Computed values

| Formula | Symmetry | Theory | Heat of formation [eV/atom] |
|---|---|---|---|
| K6ZnO4 | P63mc | r²SCAN | -1.34 |
| ordered NiPdSn0.5Si0.5 | P4mm | r²SCAN | -0.46 |